First-principles data

fcc Ag(110)/orthorhombic ScAlO<sub>3</sub>(100) junction by r2SCAN+rVV10 (remark: this method failed a lab check: work of separation) => work of separation per unit area 1.06 J/m²
Rb<sub>2</sub>HfS<sub>3</sub> (space group Pnma) by HSE06 => computed energy gap 2.98 eV
fcc Ag(100)/monoclinic Sc<sub>2</sub>Si<sub>2</sub>O<sub>7</sub>(110) interface, coincidence cell 3 by r2SCAN+rVV10 with HSE06 band edges (remark: this method failed a lab check: a barrier's change between two metals on one substrate) => Schottky barrier to the conduction band 1.72 eV, Schottky barrier to the valence band 4.66 eV
A-type Nd<sub>2</sub>O<sub>3</sub>(01-11)/cubic BeSe(100) junction by r2SCAN+rVV10 => work of separation per unit area 1.67 J/m², shortest interatomic distance across the interface 1.51 angstrom, interface dipole -2.04 eV
rock-salt LiF(100) with a cubic KMgF<sub>3</sub>(100) overlayer by r2SCAN+rVV10 with HSE06 band edges => valence band offset E<sub>v</sub>(KMgF<sub>3</sub>) − E<sub>v</sub>(LiF) -0.0549 eV, conduction band offset E<sub>c</sub>(KMgF<sub>3</sub>) − E<sub>c</sub>(LiF) -2.11 eV
TiSi on Ga2AsSb(110) by r²SCAN => specific interface energy γ<sub>i</sub> 1.01 J/m²
tetragonal HfO<sub>2</sub>(101) with a rhombohedral Bi<sub>2</sub>Te<sub>2</sub>S(0001) overlayer by r2SCAN+rVV10 with HSE06 band edges => valence band offset E<sub>v</sub>(Bi<sub>2</sub>Te<sub>2</sub>S) − E<sub>v</sub>(HfO<sub>2</sub>) 2.87 eV, conduction band offset E<sub>c</sub>(Bi<sub>2</sub>Te<sub>2</sub>S) − E<sub>c</sub>(HfO<sub>2</sub>) -3.20 eV
orthorhombic K<sub>2</sub>Se<sub>3</sub>(010)/kesterite Cu<sub>2</sub>ZnSnS<sub>4</sub>(100) junction, coincidence cell 2 by r2SCAN+rVV10 => shortest interatomic distance across the interface 2.20 angstrom